We ran r2SCAN+rVV10 on Ba$_{2}$In$_{2}$Bi$_{2}$Sb (space group #12) and found that its density of states at the Fermi level is 0.29 per eV per atom. We ran DFT (r2SCAN) on Sc$_{2}$Fe$_{2}$Ga$_{2}$C (space group #12) and found that its density of states at the Fermi level is 0.40 per eV per atom. When Sr$_{2}$V$_{2}$OF$_{10}$ (space group #64) is calculated with r2SCAN+U, the density of states at the Fermi level is 0.42 per eV per atom. We ran DFT (r2SCAN) on ZrVZn4 (space group F-43m) and found that its density of states at the Fermi level is 0.36 per eV per atom. When FeTi$_{3}$S$_{6}$ (space group #163) is calculated with DFT (r2SCAN), the density of states at the Fermi level is 0.12 per eV per atom. When SrLaAgGe (space group F-43m) is calculated with DFT (r2SCAN), the density of states at the Fermi level is 0.18 per eV per atom. When MnPd$_{6}$As (space group #123) is calculated with DFT (r2SCAN), the density of states at the Fermi level is 0.59 per eV per atom. When ScNi2B (space group P6222) is calculated with DFT (r2SCAN), the density of states at the Fermi level is 0.19 per eV per atom. We ran DFT (r2SCAN) on Sr$_{2}$MgRh$_{4}$Bi$_{3}$ (space group #115) and found that its density of states at the Fermi level is 0.61 per eV per atom. When PuFeAl (space group #12) is calculated with DFT (r2SCAN), the density of states at the Fermi level is 0.71 per eV per atom. We ran r2SCAN+rVV10 on Au$_{3}$Sb$_{2}$Te$_{2}$ (space group #2) and found that its density of states at the Fermi level is 0.29 per eV per atom. We ran DFT (r2SCAN) on YCu$_{2}$P$_{2}$ (space group #164) and found that its density of states at the Fermi level is 0.46 per eV per atom. When ordered Hf$_{0.25}$Ti$_{0.75}$P (space group #156) is calculated with DFT (r2SCAN), the density of states at the Fermi level is 0.37 per eV per atom. When CaPt$_{6}$Ga$_{12}$ (space group #166) is calculated with DFT (r2SCAN), the density of states at the Fermi level is 0.17 per eV per atom. When ZrAgB (space group #164) is calculated with DFT (r2SCAN), the density of states at the Fermi level is 0.38 per eV per atom. When La$_{3}$NiIn$_{5}$ (space group #189) is calculated with DFT (r2SCAN), the density of states at the Fermi level is 0.44 per eV per atom. We ran DFT (r2SCAN) on Sr2NiAl4Ge2 (space group I4/mmm) and found that its density of states at the Fermi level is 0.19 per eV per atom. When Rh$_{5}$Zn$_{6}$Ga (space group #71) is calculated with DFT (r2SCAN), the density of states at the Fermi level is 0.23 per eV per atom. We ran DFT (r2SCAN) on Nb2Pd3 (space group I4/mmm) and found that its density of states at the Fermi level is 0.62 per eV per atom. We ran DFT (r2SCAN) on Pd$_{2}$IrO$_{6}$ (space group #58) and found that its density of states at the Fermi level is 0.20 per eV per atom. We ran DFT (r2SCAN) on Ti$_{3}$PdZn$_{4}$ (space group #59) and found that its density of states at the Fermi level is 0.50 per eV per atom. We ran DFT (r2SCAN) on La$_{3}$AcH$_{8}$ (space group #221) and found that its density of states at the Fermi level is 0.30 per eV per atom. We ran DFT (r2SCAN) on CaMg$_{3}$Sn$_{2}$ (space group #12) and found that its density of states at the Fermi level is 0.27 per eV per atom. We ran DFT (r2SCAN) on ScNi$_{4}$Cd (space group #216) and found that its density of states at the Fermi level is 0.62 per eV per atom.